[r2SCAN] Ca2GeAs2 [Cmc2_1, #36] (remark: elastically unstable): mass density = 4.13 g/cm³
[r2SCAN] Cs3(BH4)(B12H12) [P23, #195]: mass density = 1.94 g/cm³
[r2SCAN] K3Sb4O10(BO3) [P-1, #2]: mass density = 4.54 g/cm³
[r2SCAN] LaIrPdSn2 [P2_1/m, #11]: mass density = 9.99 g/cm³
[r2SCAN] MnAu3Zn4 [I4/mmm] (remark: elastically unstable): mass density = 12.2 g/cm³
[r2SCAN] Sr2Pd3CuSb4 [P-4m2, #115]: mass density = 7.46 g/cm³
[r2SCAN+U] La3Al2MoO9 [P-3m1, #164]: mass density = 6.74 g/cm³
[r2SCAN+rVV10] TaTe2 [Fmm2, #42] (remark: elastically unstable): mass density = 8.62 g/cm³; vs experiment: TaTe2 (phase not stated): density 9.4 g/cm³ (monoclinic)
[r2SCAN] Li2O2 [Immm, #71]: mass density = 2.26 g/cm³; vs experiment: Li2O2 (P63/mmc): density 2.26 g/cm³
[r2SCAN] LaYBC2 [I4mm, #107] (remark: elastically unstable): mass density = 5.47 g/cm³
[r2SCAN] Ag2PtF6 [P4_2/mnm, #136]: mass density = 6.19 g/cm³
[r2SCAN+U] YTi2O5 [Pmmn, #59]: mass density = 4.32 g/cm³